Computed values

Crystal & Symmetry & Case & Theory & Remark & Result \\
\hline
isolated neutral Se–Au diatomic system & - & lowest-energy spin-unrestricted solution found & scalar-relativistic r2SCAN & - & number of excess majority-spin electrons at a distance of 1.5 Å 1; number of excess majority-spin electrons at a distance of 1.6 Å 1; number of excess majority-spin electrons at a distance of 1.8 Å 1; number of excess majority-spin electrons at a distance of 2 Å 1; number of excess majority-spin electrons at a distance of 2.2 Å 1 \\
SiC & F-43m & interstitial Na at the extrinsic stacking fault on (111), charge +1 & r²SCAN & - & QTAIM charge q(Na) on the minimum-energy site in or adjoining the fault 0.75 e; shortest Na–host atom distance at the most energetically favorable site in or beside the fault 2.088 Å; Q_Bader(Na), far from the fault 0.73 e; shortest bond length of Na in the bulk-like region away from the fault 1.987 Å \\
gas-phase electron-impact dissociative ionization GeH2FCl + e⁻ → Cl⁺ + GeH2F + 2e⁻ & - & - & ωB97M-V//ωB97X-D3(BJ) & not checked against measurements & thermochemical threshold at 0 K 17.16 eV \\
monoclinic HfO2 & P21/c & C at the O position, 3-fold Hf-coordinated O site, mean distance 2.08 Å, total magnetic moment 0 μB for q = +6 and 1 μB for q = +5 & HISS & it has rearranged away from the named sites; one charge is never the lowest (negative U); an unsure charge correction; such values missed their lab check & vertical emission energy for radiative capture of an electron by the defect in charge state +6 1.48 eV; vertical defect-to-conduction-band transition energy, initial charge +5 5.68 eV \\
Y4Rh9Si5 & R-3m & r2SCAN structure & HSE & - & ballistic conductance per unit area across the (0001) plane 0.460 ×10¹⁵ S/m²; ballistic conductance per unit area across the (10-10) plane 0.257 ×10¹⁵ S/m²; ballistic conductance per unit area across the (11-20) plane 0.257 ×10¹⁵ S/m²; ballistic conductance per unit area across the (10-11) plane 0.260 ×10¹⁵ S/m² \\
reaction CCHCHCHCHO* + O* → CCHCHCHCO* + OH* on the Rh(211) surface & - & - & harmonic transition-state theory on rev-vdW-DF2 & this method missed its lab check on barriers & log10 k_fwd (s⁻¹ per site, unit coverages) at 200 °C -1.4; log10 k_fwd (s⁻¹ per site, unit coverages) at 300 °C 1.1; log10 k_fwd (s⁻¹ per site, unit coverages) at 400 °C 2.9; log10 k_b (s⁻¹ per site, unit coverages) at 300 °C -2.7 \\
reaction Al(acac)(CH3)2* → Al(CH3)2* + acac* on Ru(10-15) & - & acac: acetylacetonate & harmonic transition-state theory on rev-vdW-DF2 & this method missed its lab check on barriers; only an estimate, as no saddle converged; further bonds break past the saddle & lg(k_fwd/s⁻¹) at 200 °C 11.7; lg(k_fwd/s⁻¹) at 300 °C 12.1; lg(k_fwd/s⁻¹) at 400 °C 12.4; log10 k_b (s⁻¹ per site, unit coverages) at 300 °C 9.1; base-10 logarithm of the reactive sticking coefficient at 300 °C 0.0 \\
third transition state in the aqueous cleavage of the Si-O bond of Si(OSiH3)F2-OSiH3 (a cluster model of SiO2) by HF2⁻ with NH4⁺ & - & 3 further explicit waters, etchant at 1 mol/L, its parts already together, associative path; at this point: Si-O breaks & ωB97M-V/SMD//B3LYP-D4 & - & Si(central)–O(leaving) Wiberg index 0.05; IAO charge on the central Si atom 2.03 e; net atomic charge of the leaving O from IAO population analysis -0.90 e \\
the aqueous cleavage of the Hf-O bond of HfF3-OSi(OH)3 (a cluster model of a silicate of Hf) by HCl & - & 3 further explicit waters, etchant at 1 mol/L, its parts already together, a path on which the metal first binds the new group & LC-ωPBE-D3(BJ)/SMD//B3LYP-D4 & this method missed its lab check; includes the metal's uptake of water; the metal may hold too few waters; forms with a further bridge, which can be much lower, were left out & free energy of the pre-reaction complex with respect to the isolated reactants at 25 °C -57.5 kJ mol⁻¹; ΔG‡(TS1) vs. separated reactants (Hf–Cl formation, 25 °C) -28.4 kJ mol⁻¹; G_rel of the intermediate after coordination of a new non-water ligand to the metal and before bond cleavage (25 °C, reference: separated reactants) -68.9 kJ mol⁻¹; G_rel(TS2) at 25 °C (Hf–O bond rupture, isolated reactants = 0) -48.0 kJ mol⁻¹; relative Gibbs energy of the post-reaction complex (25 °C, separated reactants as zero) -68.5 kJ mol⁻¹ \\
a-InGaZnO4 (low density, 5.53 g/cc) & - & Zn atom (bonded to 4 O; 3.31 Å from the defect) at an O vacancy holding one H (charge +1; as H on metal; the missing O was bonded to 3 In and 1 Zn; nearest metals In at 1.8 Å, In at 2.5 Å, In at 2.8 Å, In at 2.9 Å and Zn at 3.0 Å) & r²SCAN & such values missed their lab check; a learned potential made the glass & electric quadrupole interaction constant C_Q(⁶⁷Zn) -25.3 MHz; quadrupolar asymmetry 0.73 \\
gas-phase dissociative ionization e⁻ + GaHMeCl → GaHCl⁺ + CH3 + 2 e⁻ & - & - & B2GP-PLYP-D3(BJ)//ωB97X-D3(BJ) & not checked against measurements & thermochemical threshold at 0 K 10.66 eV \\
amorphous SiO2 & - & reaction Si-O + H2 → Si-H + H-O of one molecule with one Si-O bond, at one 1.64 Å bond picked for a low product, with the attacked Si bonded to 4 O, and the leaving O to 2 Si at an angle of 157° to the bond & PBE0-D3(BJ) on r2SCAN+rVV10 geometries & barely checked against measurements; a learned potential made the glass; probably about 0.2 eV too low, to judge by coupled cluster on molecules & E(TS) − E(free molecule) − E(empty glass) 2.25 eV; transition-state energy above the molecule's lowest state beside the bond 2.17 eV \\